First-principles data

Crystal, Space group, lab value, Theory, E_f [eV per atom]
MgTe₂Zn, F4̄3m, -, r2SCAN meta-GGA, -0.79
BHf₃N₃Sc, Pm3̄m, -, r2SCAN meta-GGA, -1.77
ScZrBeAl3, R-3m, -, DFT (PBEsol), -0.43
Mg5Ga3, I4/mcm, -, r2SCAN meta-GGA, -0.13
FeGaN₂, I4̄2d, -, r2SCAN meta-GGA, -0.34
Se₄SiSr₂, P2₁, -, r²SCAN+rVV10, -1.62
CuErP₂, Pnma, -, r2SCAN meta-GGA, -1.00
As₄KN₃O₆, P6/mmm, -, r²SCAN+rVV10, -1.02
HNSi₂Sr₆, R3, -, r2SCAN meta-GGA, -0.36
Na₂O₂, Immm, "Na2O2 (hexagonal, P-62m): formation enthalpy = -513.2 kJ/mol (298 K)", r²SCAN+rVV10, -1.22
CaPdSb, Pnma, -, r²SCAN+rVV10, -1.01
CuIn2, P4/mmm, -, DFT (PBEsol), 0.02
CaHI, P4/nmm, -, r²SCAN+rVV10, -1.31
CuLiP, I4/mmm, -, DFT (PBEsol), -0.30
NaIrHgH6, F-43m, -, r2SCAN meta-GGA, -0.10
2H β-GaSe, -, "GaSe (phase not stated): formation enthalpy = -145 kJ/mol (single crystal, 298.15 K, combustion and synthesis calorimetry)", r²SCAN+D4, -0.68
ClCuSe₂, P2₁/c, -, r²SCAN+rVV10, -0.38
AuCd, P6̄m2, AuCd (phase not stated): formation enthalpy = -0.201 eV/atom (298.15 K), r2SCAN meta-GGA, -0.14
Cl₃KMg, P4/mbm, -, r2SCAN meta-GGA, -2.21
Hf₂S, P6₃/mmc, -, HSE06+D3, -1.27
Ba3CaNb2O9, P-3m1, -, r2SCAN meta-GGA, -3.25
Al₃Pd₄Zn, P4/mmm, -, r2SCAN meta-GGA, -0.82
Pt₄S₃Se, I4̄2m, -, r2SCAN meta-GGA, -0.49
CaPdIn, Pnma, -, r2SCAN meta-GGA, -0.77
TiOsB, P-62m, -, r2SCAN meta-GGA, -0.79
B₄CaMg, P6/mmm, -, r2SCAN meta-GGA, -0.18
AcBiTeTh, P4/mmm, -, r2SCAN meta-GGA, -1.17
Cl₃LiPb, R3c, -, r²SCAN+rVV10, -1.69
Cl₆Cs₂Sb, I4₁/amd, -, HSE06 hybrid DFT, -1.47
GeO₄W, P2/c, -, r²SCAN+D4, -1.89
Hg₅Sn₃, Cmcm, -, r2SCAN meta-GGA, 0.08
ZrHSe, P-6m2, -, r²SCAN+rVV10, -1.04